DFT results

crystal	system	functional	remark	reaction energy with each species adsorbed separately [eV]
the reaction SiH4* → SiH3* + H* on Si-terminated NbSi2(10-12) precovered with 5.2 I per nm²	1.53 nm² cell	RPBE//rev-vdW-DF2	not checked against measurements; the layer rearranges into a higher form than its reference, and a lower one may exist; an adsorbed state may be short-lived	-0.60